First-principles data

Q: What does r2SCAN give for the (100) surface of Au2TiAl (space group Fm-3m) (ending in 2 Au over TiAl)?
A: The electron work function is 4.93 eV.

Task: estimate the r2SCAN result for the (102) surface of TiNbIr2 (space group P4/mmm) (ending in Ir over TiNb).
Answer: isotropic part of the surface stress tensor (positive for tension) 4.0 N/m

Q: What does HSE06 give for fluorine on the sulfur site in orthorhombic GeS2 (space group Fdd2, no. 43) (Wyckoff position 16b at (0.09, 0.27, 0.41))?
A: The E(+1/0) - E_VBM is 1.88 eV, the E_CBM - E(+1/0) is 1.64 eV, the E(0/-1) - E_VBM is 2.29 eV and the E_CBM - E(0/-1) is 1.24 eV.

Task: estimate the r2SCAN+rVV10 result for HgInPSe (11-20) (space group R3m, no. 160) (terminated by HgInPSe over HgInPSe).
Answer: shift of the outer Hg atoms toward the vacuum, relative to the slab midplane -0.50 Å, shift of the outer P atoms toward the vacuum, relative to the slab midplane 0.21 Å, shift of the outer In atoms toward the vacuum, relative to the slab midplane -0.54 Å and shift of the outer Se atoms toward the vacuum, relative to the slab midplane 0.29 Å

Task: estimate the r2SCAN+rVV10 result for the (10-11) surface of Ge2Te3 (space group P-31m) (ending in Te over Ge).
Answer: surface energy 0.40 J/m^2

Task: estimate the r2SCAN with HSE06 band edges result for a lithium interstitial defect in wurtzite BeO (space group P63mc, no. 186) (under the most favorable growth conditions for the defect) (remark: further charges may be stable).
Answer: formation energy for E_F in the middle of the band gap 2.16 eV

Task: estimate the r2SCAN with HSE06 band edges result for chlorine on the oxygen site in tetragonal BaTiO3 (space group P4mm, no. 99) (1b lattice site, (x, y, z) = (0.5, 0.5, 0.04), growth limit where this defect forms most easily) (remark: further charges may be stable; By its imaginary polar vibration the perfect crystal would distort at 0 K, and these numbers are for the undistorted form).
Answer: formation energy in the 0 charge state with the Fermi level at the valence band maximum 2.52 eV

Task: estimate the r2SCAN+rVV10 with HSE06 band edges result for silicon on the aluminum site in Al2TeSe2 (space group I41md, no. 109) (remark: further charges may be stable).
Answer: E(+1/-1) - E_VBM 1.93 eV and E_CBM - E(+1/-1) 1.36 eV

Task: estimate the HSE06 result for the (110) surface of ScSnTaO6 (space group P42nm) (ending in 3 O over Sc2Sn2Ta2O6, from the bulk band edges).
Answer: electron affinity χ 4.39 eV

Task: estimate the r2SCAN result for Ba3Ti2S7 (110) (space group I4/mmm, no. 139) (terminated by a half layer of S over Ba3Ti2S3).
Answer: surface energy 0.43 J/m^2

Q: What does r2SCAN give for the (121) surface of Ho3Ag4Sn4 (space group Immm) (ending in Ag over Sn)?
A: The electron work function is 4.21 eV.

Task: estimate the HSE06 result for magnesium on the neodymium site in NdEr3S6 (space group P21/m, no. 11) (remark: 4f levels left out).
Answer: E(+1/-1) - E_VBM 0.54 eV and E_CBM - E(+1/-1) 1.26 eV

Task: estimate the HSE06 result for S vacancy in SrMg2S3 (space group P-3m1) (site 1b at 0 0 0.5) (remark: further charges may be stable).
Answer: E(+2/+1) - E_VBM 2.33 eV, E_CBM - E(+2/+1) 1.20 eV, E(+1/0) - E_VBM 2.68 eV and E_CBM - E(+1/0) 0.86 eV

Q: What does PBE0 give for a complex of sulfur on the oxygen site and tin on the hafnium site in baddeleyite-type HfO2 (remark: S_O–Sn_Hf(+8) has rearranged away from the named sites; the host may rearrange around S_O–Sn_Hf(+8); S_O–Sn_Hf(+8) may not be converged; S_O(+8) may not be converged; a level of S_O–Sn_Hf may be missing)?
A: The pair binding energy (isolated defects minus complex) for (S_O–Sn_Hf)^•••••••• formed from S_O^•••••••• + Sn_Hf^× is 0.03 eV.

Task: estimate the r2SCAN result for interstitial iron (Fe_i) diffusion in β-Ga2O3 (q=+3, unpaired electrons: 5) (remark: this method missed its lab check).
Answer: migration barrier along [0 1 0] 0.69 eV

Task: estimate the r2SCAN with HSE06 band edges result for a chlorine antisite on the oxygen site in KZn2(BO3)Cl2 (space group R32, no. 155) (under the most favorable growth conditions for the defect).
Answer: formation energy in the +1 charge state with the Fermi level at the valence band maximum -1.17 eV, formation energy in the 0 charge state with the Fermi level at the valence band maximum 3.20 eV and formation energy in the -1 charge state with the Fermi level at the valence band maximum 6.46 eV

Task: estimate the r2SCAN with HSE06 band edges result for neodymium on the strontium site in tetragonal Sr2MgWO6 (under the most favorable growth conditions for the defect) (remark: further charges may be stable).
Answer: formation energy in the +1 charge state with the Fermi level at the valence band maximum -3.40 eV and formation energy in the 0 charge state with the Fermi level at the valence band maximum 0.29 eV

Task: estimate the HSE06 result for TiSnO4 (010) (space group Cmmm, no. 65) (terminated by O over TiSnO2, from the bulk band edges).
Answer: ionisation energy 8.33 eV

Task: estimate the HSE06 result for a tellurium vacancy in chalcopyrite AgGaTe2.
Answer: E(+2/0) - E_VBM 0.36 eV, E_CBM - E(+2/0) 0.92 eV, E(0/-1) - E_VBM 0.71 eV, E_CBM - E(0/-1) 0.56 eV, E(-1/-2) - E_VBM 0.89 eV and E_CBM - E(-1/-2) 0.38 eV

Q: What does r2SCAN with HSE06 band edges give for Li on Cd's site in CdSnF6 (space group R-3) (in the growth that favours it most) (remark: further charges may be stable)?
A: The formation energy in the +1 charge state with the Fermi level at the valence band maximum is 1.89 eV, the formation energy in the 0 charge state with the Fermi level at the valence band maximum is 1.03 eV and the formation energy in the -1 charge state with the Fermi level at the valence band maximum is 3.57 eV.

Q: What does r2SCAN give for a complex of beryllium on the gallium site and a hydrogen interstitial defect in zinc-blende GaAs (space group F-43m, no. 216) (remark: at or just beyond a band edge in HSE06)?
A: The E(0/-2) - E_VBM is 1.20 eV.

Q: What does r2SCAN+U+rVV10 give for the (011) surface of Ta2VF12 (space group P-1) (ending in F over F and F, from the bulk band edges)?
A: The electron affinity χ is 4.16 eV.

Task: estimate the r2SCAN result for the (100) surface plane of calciborite (CaB2O4) (space group Pccn, no. 56) (terminated by CaO (out of CaO3) over B, 2 O (out of CaO3), B2O2 and CaO3, from the bulk band edges) (remark: The electron affinity lies outside the usual range, so it may be wrong).
Answer: ionisation energy 3.49 eV

Q: What does r2SCAN give for the (103) surface plane of Ca2YW2O8(AsO4) (space group I41/a, no. 88) (terminated by Ca2YO2 over O, from the bulk band edges)?
A: The ionisation energy is 6.37 eV.

Task: estimate the HSE06 result for a complex of a zinc antisite on the gallium site and a gallium vacancy in InGaZnO4 (space group P2/m, no. 10) (ordered alloy structure) (remark: the host may rearrange around Zn_Ga–v_Ga(0); the host may rearrange around Zn_Ga–v_Ga(-1)).
Answer: E(0/-1) - E_VBM 1.58 eV and E_CBM - E(0/-1) 1.40 eV

Task: estimate the r2SCAN result for a neutral indium vacancy in Cu2HfIn (space group Fm-3m, no. 225) (in the indium-rich limit) (remark: ends as Cu on In's site beside a vacancy of Cu).
Answer: defect formation energy (no ionic relaxation) 2.79 eV and change in total magnetic moment 0.0 μ_B

Q: What does r2SCAN give for Sc4ZrO (001) (space group C2/c, no. 15) (terminated by a half layer of O over Sc)?
A: The surface energy is 1.41 J/m^2.

Task: estimate the r2SCAN result for Ni and Sn on each other's sites in Sc2Ni2Sn (space group P4/mbm) (charge: 0).
Answer: formation energy of a pair of neighbouring anti-site defects 1.58 eV

Task: estimate the r2SCAN with HSE06 band edges result for silicon on the gallium site in Cu2GaAlSe4 (space group I-42m, no. 121).
Answer: E(+1/0) - E_VBM 1.35 eV and E_CBM - E(+1/0) 0.02 eV

Q: What does r2SCAN give for a neutral indium vacancy in Ca9In3O2 (space group C2/m, no. 12) (Wyckoff 4i, x = 0.16, y = 0, z = 0.66, indium-rich growth)?
A: The formation enthalpy is 2.19 eV.

Task: estimate the HSE06 result for aluminum on the germanium site in Cu2ZnGeTe3S (space group Cm, no. 8).
Answer: E(0/-1) - E_VBM 0.05 eV and E_CBM - E(0/-1) 0.44 eV

Q: What does r2SCAN give for Sr2Co2O5 (space group Cc, no. 9)?
A: The energy above the hull (EAH) is 33 meV/atom, the cohesive energy is 5.13 eV per atom and the volumetric mass density is 5.17 g/cc.